At the DFT (r2SCAN) level, an O atom (bonded to 3 In and 1 Zn; 3.86 Å from the defect) at interstitial H (charge -1; as a hydroxyl; nearest metals In at 2.4 Å, Zn at 2.5 Å, Zn at 2.5 Å, In at 2.6 Å and Zn at 3.4 Å) in a-In-Zn-O (cation ratio In:Zn = 1:2) (remark: such values missed their lab check; a learned potential made the glass; it may ionize in a larger cell; metals trap two of the electrons, and in HSE06 such forms are almost never as stable as charge +1) shows a NQCC C_Q for ¹⁷O of -1.33 MHz and an asymmetry parameter η of the electric field gradient tensor of 0.48.
According to rev-vdW-DF2//r2SCAN+rVV10, the reaction TiCl3* → TiCl2* + Cl* (further dissociation; following TiCl4 → TiCl3* + Cl*; the grafted Ti is bonded to four Ta of the surface) on clean Ta(110) (1.23 nm² cell) (remark: not checked against measurements; its electronic state is in doubt) has a reaction barrier referenced to the starting point of the path of 0.03 eV, an activation energy for the back reaction of -0.03 eV and an overall barrier height, largest energy difference between any state and a later, higher one of 0.06 eV.
At the PBEsol ΔSCF on r2SCAN+rVV10 geometries level, a C atom (in a molecule with no bond to the surface; bonded to O and 2 C; one of 2 alike) of intact adsorbed hexafluoroacetylacetone (enol) on (101) surface of α-cristobalite SiO₂ with a single-silanol density of 4.9 nm⁻² (coverage 0.61 per nm²) (remark: not checked against measurements; less sure, as electrons probably drifted into a level that the hole pulls down) shows a core-level C 1s binding-energy shift (relative to C bonded to O and 2 C in gaseous Hhfac, a mean over 2 such atoms) of -0.20 eV.
At the HSE06 on r2SCAN geometries level, an O atom (neighbours Ga at 1.87 Å (which has 4 O), In at 2.09 Å (4 O), In at 2.14 Å (5 O); 2.57 Å from the defect) at an O vacancy with one H 3.3 Å away (charge 0; as H on metal; the missing O was bonded to 2 In, 1 Ga and 1 Zn; the metals nearest to the vacant site are In at 1.9 Å, In at 2.0 Å, In at 2.6 Å, In at 2.8 Å and Ga at 3.4 Å) in amorphous In-Ga-Zn oxide (In:Ga:Zn = 2:3:1) (remark: a learned potential made the glass; this form is never the stable one in HSE06) shows a s-projected atomic spin population (PAW sphere) of 0.008 electrons and an α minus β p-electron population in the atom's PAW sphere of 0.070 electrons.